Calculated properties

[r2SCAN+rVV10] amorphous SiO2 with 4.1 OH groups/nm², C atom (in a molecule with no bond to the surface; bonded to 3 H and C; C-C 1.52 Å; one of 2 alike) of intact adsorbed Zr(NEtMe)4, areal coverage of 0.69 per square nanometer (remark: one small patch, and a learned potential made the glass; the surface is metastable, as it has a lower form; at best metastable, as a reacted form is lower): interatomic distance between bonded C and H atoms = 1.09 Å, height z (z = 0 at the top heavy atom of the adsorbate-free surface) = 1.9 Å